1. KCl3 (potassium trichloride) [P-1, triclinic], (001) surface, 15.2 Å film: mTASK ionization potential 7.51 eV
2. LaScO3 [R3c]: MACE-MPA-0 (machine-learned potential) shear modulus (Hill average) 67.72 GPa, Young's modulus (Hill average) 169.4 GPa, Poisson's ratio (Hill average) 0.251, longitudinal speed of sound in a polycrystal 6.001 km/s, transverse speed of sound in a polycrystal 3.462 km/s, elastic Debye temperature 479.1 K
3. Pt7PdGe3Si5 [Pm, monoclinic], neutral silicon monovacancy (V_{Si}) (site 4 of 5), 32-atom cell: r2SCAN mean outward shift of the defect site's first shell of neighbours -0.002 Å, largest shift of a host atom 0.135 Å
4. ScZrIn(10-10) [P63/mmc, hexagonal], 17.3 Å film: HSEsol+SOC calculated band gap 0.00 eV
5. VW3N4 [Imm2, orthorhombic]: r2SCAN energy of formation -0.51 eV per atom
6. HfTiMo2N2 [Pm], neutral Mo-on-Hf antisite, 24-atom cell, from the pure elements: PBEsol defect formation energy 1.53 eV
7. Er [P63/mmc]: PBEsol net moment 2.24 μB per atom [observed: saturation moment per atom = 9.1 μB (0 K)]
8. Hf2Zr3S7Se3 [Cm], sheet, 2 layers: r2SCAN+rVV10 calculated smallest direct gap 1.100 eV
9. Zr2Co2Sn(110) [Cmmm, orthorhombic], 11.2 Å film: r2SCAN mean distance to the nearest neighbour 2.544 Å, distance between the film's outermost nuclei 9.837 Å, shortest distance between two atoms 2.470 Å
10. CuBC4N4 (copper(I) tetracyanoborate) [P-43m, cubic]: HSE06 calculated widest gap near the Fermi level 4.827 eV, calculated gap between filled and empty levels 4.827 eV
11. YRh2GaSi(100) [P4/nmm, tetragonal], 8.1 Å film: AM05 work function 3.73 eV
12. β-Y2Si2O7 [C2/m], Mo substituting for Y, 1 in 6: PBEsol (remark: doubtful: two programs disagree under PBEsol) largest spin moment on one atom 1.889 μB